Simulation summary

r²SCAN+rVV10 gives the etch step *AlCl + HCl(g) → *AlCl-Cl + H (on 1 N), where Cl is shared with Al (HCl splitting its H-Cl bond; once the site has reacted with 1 HCl) on bare AlN(10-10) (0.93 nm² cell) (remark: the molecule first splits at other atoms; the saddle covers only a later part of the step; charges from the smooth valence density) a Σq_Bader (gas-derived atoms, TS) of -0.42 e. r²SCAN+rVV10 predicts that the etch step (*N)2SiF2 + SF4(g) → (*N)SiF3 + *N(SF3) (SF4 breaking the Si-N back bond; once the site has reacted with 1 HF; the site also has a dative bond to *NH2) on β-Si3N4(0001) with a mixed termination of 6.0 NH2 nm⁻² and 6.0 NH nm⁻² (cell area 1.50 nm²) (remark: charges from the smooth valence density) has a total Bader charge of the atoms that came from the gas (after the step, with any gaseous product gone) of -0.65 e. r²SCAN+rVV10 gives the reaction SiH4(g) → SiH3* + H* (dissociative adsorption; SiH3 goes to the P atom and H to the In atom) at two top atoms that face each other across a trough (bare In and bare P) on InP(110) (clean surface) (cell area 1.47 nm²) (remark: charges from the smooth valence density) a q_Bader of the atoms that came from the gas, at the transition state of 0.11 e and an adsorbed-product Bader charge summed over the atoms from the gas of 0.22 e. r²SCAN+rVV10 predicts that the etch step *GaBr2 + HBr(g) → *GaBr2-Br + H (on 1 As), where Br is shared with In (HBr splitting its H-Br bond; once the site has reacted with 2 HBr) on bare (110)-oriented In0.5Ga0.5As substrate (cell area 1.46 nm²) (remark: the alloy is an ordered stand-in; charges from the smooth valence density) has a net charge of the gas-derived atoms from Bader analysis of the adsorbed product state of -0.72 e. r²SCAN+rVV10 gives the reaction Ta(NMe2)5 → Ta(NMe2)4* + NMe2* (dissociative adsorption) on SiO2(0001) (α-quartz, bare, siloxane termination) (cell area 1.44 nm²) (remark: charges from the smooth valence density) a q_Bader of the atoms that came from the gas, at the transition state of 0.09 e. r²SCAN+rVV10 gives the etch step *InCl + HCl(g) → *InCl-Cl + H (on 1 O) (HCl splitting its H-Cl bond; once the site has reacted with 1 HCl) on bare amorphous InGaZnO4 (at a site with one In that starts bonded to O at 1.96, O at 2.01, O at 2.13 and O at 2.22 Å, 1.16 nm² cell) (remark: one patch of a glass that a learned potential made; the reference surface relaxed to a lower form; the site starts with other ligands than the equation's; charges from the smooth valence density) a net charge of the gas-derived atoms from Bader analysis of the adsorbed product state of 0.02 e. r²SCAN+rVV10 predicts that the etch step *AsH + HF(g) → F (on 1 Ga) + *AsH-H (HF splitting its H-F bond; once the site has reacted with 1 HF) on bare (110)-oriented GaAs substrate (cell area 1.35 nm²) (remark: charges from the smooth valence density) has a Σq_Bader (gas-derived atoms, TS) of -0.43 e and a net charge of the gas-derived atoms from Bader analysis of the adsorbed product state of -0.96 e. r²SCAN+rVV10 predicts that the reaction SbH3(g) → SbH2* + H* (dissociative adsorption; SbH2 goes to the Ga atom and H to the P atom) at two bonded surface atoms (bare Ga and bare P) on GaP(110) (clean surface) (cell area 1.25 nm²) (remark: charges from the smooth valence density) has a q_Bader of the atoms that came from the gas, at the transition state of 0.03 e and an adsorbed-product Bader charge summed over the atoms from the gas of -0.51 e.